HSE06 gives P_Cd in ordered Mg0.75Cd0.25Te (P-43m, #215) (an ordered alloy) a distance from the P atom to its nearest neighbour, Te (charge +2) of 2.61 Å, a displacement of the P atom from the lattice site (charge +2) of 0.01 Å, a distance from the P atom to its nearest neighbour, Te (charge +1) of 2.70 Å, a displacement of the P atom from the lattice site (charge +1) of 0.01 Å, a distance from the P atom to its nearest neighbour, Te (charge 0) of 2.69 Å and a displacement of the P atom from the lattice site (charge 0) of 0.58 Å.